Simulation summary

Hg₂Cd₃SeTe₄ [I4̄m2]; PET-OMat-S+D3(BJ) (machine-learned potential); formation energy from the elements -0.25 eV/atom
SrCaS2 [R-3m]; r²SCAN+SOC; formation energy from the elements -2.47 eV/atom